formula  symmetry  method  result  observed
MnVFe10  No. 12  PET-OMat-S (machine-learned potential)  arithmetic mean of the Voigt and Reuss shear moduli 83.74 GPa; Hill Young's modulus E_H 212.5 GPa; frequency of the highest optical mode at Γ in the computed cell 309.4 1/cm; mixing energy relative to MnFe5 and VFe5 in the Cmmm structure -8.643 meV/atom; Poisson's ratio from the Hill-averaged bulk and shear moduli 0.269; longitudinal wave velocity of the polycrystalline aggregate 5.750 km s⁻¹  -
Sc3GaN  No. 221  PET-OMAD-S (machine-learned potential)  arithmetic mean of the Voigt and Reuss shear moduli 83.58 GPa; Hill Young's modulus E_H 201.6 GPa; C11 238.6 GPa; C12 52.08 GPa; C44 77.68 GPa; Poisson's ratio from the Hill-averaged bulk and shear moduli 0.206  -
SrO  No. 194  PET-OMAD-S (machine-learned potential)  arithmetic mean of the Voigt and Reuss shear moduli 48.67 GPa; Hill Young's modulus E_H 123.0 GPa; C11 158.0 GPa; C12 68.72 GPa; C13 24.36 GPa; C33 233.2 GPa  SrO (Fm-3m): shear modulus = 58.7 GPa (300 K, Hill average of single-crystal elastic constants); SrO (cubic, Fm-3m): Young's modulus = 143 GPa (polycrystal, 293 K, isotropic average from single-crystal data)
CuSnBi  No. 216  GGA-PBEsol  arithmetic mean of the Voigt and Reuss shear moduli 13.31 GPa; Hill Young's modulus E_H 37.56 GPa; C11 122.1 GPa; C12 44.12 GPa; C44 5.18 GPa; Poisson's ratio from the Hill-averaged bulk and shear moduli 0.411  -